According to DFT (r2SCAN), the GaCoHf(10-11) surface (space group No. 189) has a specific surface energy of 2.16 J m⁻².
According to DFT (r2SCAN), the Pt₃NiSi₄(001) surface (space group No. 11) (no spin) has a specific surface energy of 1.38 J m⁻².
At the DFT (r2SCAN) level, the GaPt₅Mn₂(221) surface (space group No. 65) shows a specific surface energy of 1.66 J m⁻².
At the r2SCAN+rVV10 level, the NiTaCs₂Se₄(10-1) surface (space group No. 15) shows a specific surface energy of 0.23 J m⁻².
At the DFT (r2SCAN) level, the CuGePS(01-12) surface (space group No. 160) shows a specific surface energy of 0.71 J m⁻².
According to r2SCAN+rVV10, the PbTlRh₃S₂(0001) surface (space group No. 166) has a specific surface energy of 0.75 J m⁻².
At the DFT (r2SCAN) level, the MoN₂(0001) surface (space group No. 187) shows a specific surface energy of 2.05 J m⁻².
At the DFT (r2SCAN) level, the AuPt₃₁S₃₂(110) surface (space group No. 71) shows a specific surface energy of 1.07 J m⁻².
According to DFT (r2SCAN), the Al₁₄Ca₁₃(110) surface (space group No. 12) has a specific surface energy of 0.82 J m⁻².
According to DFT-PBEsol, the WMgSrBaO₆(110) surface (space group No. 216) has a specific surface energy of 1.09 J m⁻².
At the DFT (r2SCAN) level, the (107) surface of Fe5Pt4 (space group I4/mmm) shows a specific surface energy of 1.98 J m⁻².
According to DFT (r2SCAN), the (10-11) surface of La2Rh2Zn15 (space group R-3m) has a specific surface energy of 1.10 J m⁻².
According to DFT (r2SCAN), the Ga₂V₅C₃(01-12) surface (space group No. 166) has a specific surface energy of 2.05 J m⁻².
According to DFT (r2SCAN), the Co₃FeTb₂(01-15) surface (space group No. 166) has a specific surface energy of 1.59 J m⁻².
At the optB88-vdW level, the InBi₂Se₄(0001) surface (space group No. 166) shows a specific surface energy of 0.19 J m⁻².
At the DFT (r2SCAN) level, the (110) surface of Mg2CdSe3 (space group Cmc21) shows a specific surface energy of 0.43 J m⁻².